First-principles data

Within r²SCAN+rVV10, a 5-atom Cu cluster on Si(111), with one H on each top Si atom (lowest heaped or upright form) is found to have a shortest Cu-Cu bond length in the cluster of 2.37 Å, a shortest bond length to surface H of 1.59 Å, a total Bader charge of the cluster of 0.02 e, a total Hirshfeld spin moment of the cluster of 0.0 μB and an E$_{adh}$, frozen free-cluster reference (positive = bound) of 3.88 eV. 3-atom Cu nucleus on a substrate-free MoS$_{2}$ monolayer with one S vacancy for every 16 top S sites (lowest-energy structure lying parallel to the surface) was studied in r²SCAN+rVV10, where its shortest Cu-Cu bond length in the cluster equals 2.33 Å, its shortest bond length to surface S equals 2.30 Å, its total Bader charge of the cluster equals 0.65 e, its total Hirshfeld spin moment of the cluster equals 0.2 μB and its E$_{adh}$, frozen free-cluster reference (positive = bound) equals 5.15 eV. a 6-atom Cu cluster on bare tetragonal W2N(001), of the β-Mo2N type (lowest heaped or upright form) was studied in GGA-PBEsol (remark: the surface is metastable, as it has a lower form), where its shortest Cu-Cu bond length in the cluster equals 2.32 Å, its shortest bond length to surface N equals 2.02 Å, its total Bader charge of the cluster equals -0.41 e, its total Hirshfeld spin moment of the cluster equals 0.0 μB and its E$_{adh}$, frozen free-cluster reference (positive = bound) equals 8.90 eV. a 4-atom Cu cluster on bare TaC(100) (lowest flat-lying form) was studied in r²SCAN+rVV10, where its shortest Cu-Cu bond length in the cluster equals 2.36 Å, its shortest bond length to surface C equals 1.93 Å, its total Bader charge of the cluster equals -0.14 e, its total Hirshfeld spin moment of the cluster equals 0.0 μB and its E$_{adh}$, frozen free-cluster reference (positive = bound) equals 7.76 eV. Within r²SCAN+rVV10, Cu3 cluster adsorbed on the clean ($\bar{1}$11) surface of monoclinic ZrO$_{2}$ (lowest-energy structure lying parallel to the surface) is found to have a shortest Cu-Cu bond length in the cluster of 2.29 Å, a shortest bond length to surface O of 1.89 Å, a total Bader charge of the cluster of 0.17 e, a total Hirshfeld spin moment of the cluster of 0.6 μB and an E$_{adh}$, frozen free-cluster reference (positive = bound) of 3.52 eV. Within GGA-PBEsol, a supported Cu_6 cluster on bare TiN(111), Ti-terminated (lowest-energy structure lying parallel to the surface) (remark: the slab's magnetism may be an artefact) is found to have a shortest Cu-Cu bond length in the cluster of 2.55 Å, a shortest bond length to surface Ti of 2.37 Å, a total Bader charge of the cluster of -3.24 e, a total Hirshfeld spin moment of the cluster of 0.0 μB and an E$_{adh}$, frozen free-cluster reference (positive = bound) of 13.41 eV. Within r²SCAN+rVV10, a 5-atom Cu cluster on Si0.5Ge0.5(100)-(2×1), with one H on each dimer atom (lowest heaped or upright form) is found to have a shortest Cu-Cu bond length in the cluster of 2.29 Å, a shortest bond length to surface H of 1.59 Å, a total Bader charge of the cluster of -0.07 e, a total Hirshfeld spin moment of the cluster of 0.5 μB and an E$_{adh}$, frozen free-cluster reference (positive = bound) of 4.86 eV. Cu_6 cluster adsorbed on Co(0001) (lowest-energy non-flat-lying structure) was studied in RPBE, where its shortest Cu-Cu bond length in the cluster equals 2.42 Å, its shortest bond length to surface Co equals 2.40 Å, its total Bader charge of the cluster equals -0.13 e, its total Hirshfeld spin moment of the cluster equals 0.4 μB and its E$_{adh}$, frozen free-cluster reference (positive = bound) equals 6.71 eV.